* 1,5-cyclooctadiene adsorbed on α-cristobalite SiO2(101) with 4.9 single silanols per nm², non-dissociative adsorption, θ = 0.61 nm⁻²: RPBE-D3//r2SCAN+rVV10 (remark: the same calculation in r2SCAN+rVV10 missed its lab check) adsorption energy, defined as E(adsorbate/surface) − E(surface) − E(free adsorbate) -0.70 eV
* adsorbed HCHO on Ru(0001): RPBE//rev-vdW-DF2 (remark: the same calculation in rev-vdW-DF2 missed its lab check) energy of adsorption (negative = exothermic) -0.59 eV, E$_{form}$ (ref. CH$_{4}$(g), H$_{2}$O(g), H$_{2}$(g)) 1.78 eV
* GaMe3 adsorbed on hydroxylated anatase TiO2(001), with 4.7 terminal OH per nm², non-dissociative adsorption, θ = 0.78 nm⁻²: ωB97M-V//r2SCAN+rVV10 (remark: not checked against measurements; the real surface's reconstruction is left out) adsorption energy, defined as E(adsorbate/surface) − E(surface) − E(free adsorbate) -0.91 eV
* WOCl$_{4}$ on 1 ML H-capped Si(111) (one H atop each top Si), non-dissociative adsorption, θ = 0.87 nm⁻²: RPBE-D3//r2SCAN+rVV10 (remark: not checked against measurements; the gap nearly closes, so it's sensitive to the cell and method) adsorption energy, defined as E(adsorbate/surface) − E(surface) − E(free adsorbate) -0.52 eV
* SiMe3(OEt) adsorbed on bare Cu(111), non-dissociative adsorption, θ = 0.67 nm⁻²: rev-vdW-DF2 (remark: the same calculation in r2SCAN+rVV10 missed its lab check) adsorption energy, defined as E(adsorbate/surface) − E(surface) − E(free adsorbate) -0.60 eV
* H$_{2}$ on monoclinic HfO$_{2}$(001) after fluorination to 7.6 bridging F per square nanometre, non-dissociative adsorption, θ = 0.95 nm⁻²: rev-vdW-DF2//r2SCAN+rVV10 (remark: not checked against measurements; one of several forms of this termination; the surface is metastable, as it has a lower form) adsorption energy, defined as E(adsorbate/surface) − E(surface) − E(free adsorbate) -0.16 eV
* Ga(acac)3 adsorbed on hydroxylated α-Al2O3(0001), with 15.3 bridging OH per nm², coverage 0.73 per nm², intact: HSE06-D3//r2SCAN+rVV10 (remark: not checked against measurements) adsorption energy, defined as E(adsorbate/surface) − E(surface) − E(free adsorbate) -1.18 eV
* H2O adsorbed on bare NiSi(010), in the setting Pnma, whose b is the shortest axis, coverage 0.89 per nm², intact: RPA@PBEsol//r2SCAN+rVV10 (remark: not checked against measurements; the thin slab distorts; the surface is metastable, as it has a lower form) adsorption energy, defined as E(adsorbate/surface) − E(surface) − E(free adsorbate) -0.51 eV
* AlH$_{2}$F* on Al-terminated Al$_{3}$Ti(110): r2SCAN+rVV10//rev-vdW-DF2 (remark: the same calculation in rev-vdW-DF2 missed its lab check) energy of adsorption (negative = exothermic) -2.11 eV, formation energy w.r.t. Al(s) + HF(g) + H$_{2}$(g) -2.44 eV
* Rh(acac)(cod) adsorbed on Rh(211), acac: acetylacetonate, cod: 1,5-cyclooctadiene: rev-vdW-DF2 (remark: this method missed its lab check) energy of adsorption (negative = exothermic) -2.94 eV, formation energy relative to Rh(s), CH$_{4}$(g), H$_{2}$O(g) and H$_{2}$(g) 10.60 eV
* atomic F adsorbed on Si0.5Ge0.5(100)-(2×1), with one Cl on each dimer atom, areal density of adsorbates: 0.82 nm⁻²: RPBE-D3//r2SCAN+rVV10 (remark: not checked against measurements; one random arrangement of the alloy; a bond of the surface opens) adsorption energy, defined as E(adsorbate/surface) − E(surface) − E(free adsorbate) -3.79 eV, adsorption energy with respect to 1/2 F$_{2}$(g) -2.81 eV
* TMA/MgO(100) (clean surface), non-dissociative adsorption, θ = 0.71 nm⁻²: RPA@PBEsol//r2SCAN+rVV10 (remark: not checked against measurements; counts from the monomer, though the vapour can be largely dimers) adsorption energy, defined as E(adsorbate/surface) − E(surface) − E(free adsorbate) -1.64 eV
* CF$_{2}$ on clean monoclinic ZrO$_{2}$($\bar{1}$11), non-dissociative adsorption, θ = 0.75 nm⁻²: RPA@PBEsol//r2SCAN+rVV10 (remark: not checked against measurements; partly dissociated, with a bond stretched by over 18%; at best metastable, as a reacted form is lower in r2SCAN+rVV10; a bond of the surface opens) adsorption energy, defined as E(adsorbate/surface) − E(surface) − E(free adsorbate) -1.73 eV
* hexafluorobutadiene adsorbed on bare Pt(111), non-dissociative adsorption, θ = 0.94 nm⁻²: rev-vdW-DF2 (remark: the same calculation in r2SCAN+rVV10 missed its lab check) adsorption energy, defined as E(adsorbate/surface) − E(surface) − E(free adsorbate) -2.86 eV
* H$_{2}$O$_{2}$(ads) on TiN(111) with oxygen termination (1 ML, next nitrogen sites) and an H:O ratio of 1:3 in the terminating layer, H being bound to O, non-dissociative adsorption, θ = 1.08 nm⁻²: r2SCAN+rVV10 (remark: not checked against measurements; an idealized termination; at best metastable, as a reacted form is lower in r2SCAN+rVV10) adsorption energy, defined as E(adsorbate/surface) − E(surface) − E(free adsorbate) -0.83 eV
* CH4 adsorbed on Mo(111): r2SCAN+rVV10//rev-vdW-DF2 (remark: the same calculation in rev-vdW-DF2 missed its lab check) energy of adsorption (negative = exothermic) -0.27 eV
* cyclo-CH(SiCl$_{3}$)CHCHCHCH adsorbed on the Co/Si-terminated CoSi$_{2}$(110) surface: optB88-vdW//rev-vdW-DF2 (remark: the same calculation in rev-vdW-DF2 missed its lab check) energy of adsorption (negative = exothermic) -1.56 eV, reaction energy of formation from gaseous HCl, SiH$_{4}$, CH$_{4}$ and H$_{2}$ 1.76 eV
* H$_{2}$O/(2×2)-O/Ir(111) with a quarter monolayer of fcc-site O, non-dissociative adsorption, θ = 0.98 nm⁻²: rev-vdW-DF2 (remark: not checked against measurements) adsorption energy, defined as E(adsorbate/surface) − E(surface) − E(free adsorbate) -0.72 eV
* HF on amorphous Si$_{3}$N$_{4}$ (4.3 NH$_{2}$ and 4.3 NH per nm²), non-dissociative adsorption, θ = 0.86 nm⁻²: HSE06-D3//r2SCAN+rVV10 (remark: not checked against measurements; one small patch, and a learned potential made the glass; the surface is metastable, as it has a lower form) adsorption energy, defined as E(adsorbate/surface) − E(surface) − E(free adsorbate) -0.93 eV
* GaN(0001) with three Cl for every four top Ga atoms and adsorbed H$_{2}$O, non-dissociative adsorption, θ = 0.95 nm⁻²: r2SCAN+rVV10 (remark: not checked against measurements; distant slab atoms move, so it may depend on the cell's size; the slab has an unscreened polarization field) adsorption energy, defined as E(adsorbate/surface) − E(surface) − E(free adsorbate) -1.04 eV
* HfCp(NMe2)3 adsorbed on bare Cu2O(111), non-dissociative adsorption, θ = 0.81 nm⁻²: RPBE-D3//r2SCAN+rVV10 (remark: not checked against measurements; partly dissociated, with a bond stretched by over 18%; distant slab atoms move, so it may depend on the cell's size; the surface is metastable, as it has a lower form) adsorption energy, defined as E(adsorbate/surface) − E(surface) − E(free adsorbate) -3.38 eV
* OH on AlN(0001) where each top Al atom carries either NH$_{2}$ (three in four) or NH$_{3}$ (one in four), non-dissociative adsorption, θ = 1.00 nm⁻²: rev-vdW-DF2//r2SCAN+rVV10 (remark: not checked against measurements; the slab has an unscreened polarization field) adsorption energy, defined as E(adsorbate/surface) − E(surface) − E(free adsorbate) -0.97 eV
* BF$_{3}$ on suspended monolayer hexagonal BN, non-dissociative adsorption, θ = 0.74 nm⁻²: rev-vdW-DF2//r2SCAN+rVV10 (remark: not checked against measurements) adsorption energy, defined as E(adsorbate/surface) − E(surface) − E(free adsorbate) -0.21 eV
* CuCl adsorbed on Al-terminated θ-CuAl2(001) precovered with 5.5 Cl per nm², 1.46 nm² cell: rev-vdW-DF2 (remark: this method missed its lab check on clean surfaces; the layer rearranges into a higher form than its reference, and a lower one may exist) energy of adsorption (negative = exothermic) -2.66 eV